Calculated properties

We ran rev-vdW-DF2 on r2SCAN+rVV10 geometries on one Ar atom in borosilicate glass with an atomic ratio B:Si = 4:15 (modeled as Si₃₀B₈O₇₂) (at the migration bottleneck of one glass model, inside a ring with 8 Si, 3 B and 11 O members, centred 1.92 Å from the nearest atom before gas insertion, tightest contact 2.67 Å from guest Ar to host O) (remark: not checked against measurements; the glass is a bond-switching model) and found that its barrier to permeation (highest point of the easiest path through the glass, relative to the free gas) is 1.03 eV and its barrier to diffusion (highest point of the easiest path through the glass, relative to the lowest site) is 1.23 eV.

We ran DFT (PBEsol) on the band of the bend of OH bonded to Hf (3 modes per cell) on hydroxylated (-111) surface of monoclinic HfO₂ with 2.3 terminal OH/nm², 2.3 bridging OH/nm² and 2.3 H₂O/nm² (1.3 nm² supercell) (remark: not checked against measurements; rough, from few k-points) and found that its infrared intensity (per cell, summed over both in-plane directions) is 330 km/mol.

We ran PBE0-D3(BJ)/SMD//B3LYP-D4 on the aqueous cleavage of the Si-O bond of Si(OH)-O at a corner of the cage Si4O6, whose other corners bear H (a cluster model of SiO2) by HF (3 extra explicit H2O, [etchant] = 1 M, associative pathway) (remark: this method missed its lab check) and found that its Gibbs energy of the reactant complex relative to the separated reactants (25 °C) is 18.6 kJ/mol, its Gibbs energy of the first transition state relative to the separated reactants (Si-F forms, 25 °C) is 44.6 kJ/mol, its Gibbs energy of the intermediate relative to the separated reactants (adduct, 25 °C) is 26.6 kJ/mol and its Gibbs energy of the product complex relative to the separated reactants (25 °C) is -64.7 kJ/mol.

When the reaction WO* → W* + O* on Si-terminated tetragonal WSi2(112) is calculated with harmonic transition-state theory on rev-vdW-DF2 (remark: this method missed its lab check on barriers; the surface itself rearranges; the saddle has no imaginary mode on a rigid slab; a much lower path may exist), the log10 of the backward rate constant in s⁻¹ (300 °C, per site at unit coverages) is 6.6.

When the gas-phase ion-pair formation e⁻ + RuCp(SiH3)(CO) → RuCp(SiH3)⁻ + CO⁺ + e⁻ is calculated with ωB97M-V//ωB97X-D3(BJ) (remark: not checked against measurements; a ground state's spin is unsure), the thermochemical threshold energy at 0 K is 15.74 eV.

We ran RPBE//rev-vdW-DF2 on the reaction Rh(EtCp)(CO)* → Rh(EtCp)* + CO* on Rh(111) (remark: this method puts whole depositions too far uphill) and found that its reaction energy (each species adsorbed separately) is -0.15 eV.

We ran scalar-relativistic LDA on an isolated pair of neutral O and Hf atoms (lowest electronic state found, spin-unrestricted) (remark: unlike r2SCAN's) and found that its net number of unpaired spins (0.4 Å apart) is 0.00, its net number of unpaired spins (0.6 Å apart) is 2, its net number of unpaired spins (0.7 Å apart) is 2, its net number of unpaired spins (0.8 Å apart) is 2 and its net number of unpaired spins (1 Å apart) is 0.00.

When cyclo[CH₂CH₂CH₂CHCH]* → cyclo[CH₂CH₂CHCHCH]* + H* on Si-terminated IrSi(011) (b < a < c) is calculated with rev-vdW-DF2 (remark: this method missed its lab check), the activation barrier from the adsorbed reactant is 0.70 eV and the energy of the transition state relative to the gas-phase reactant is -0.53 eV.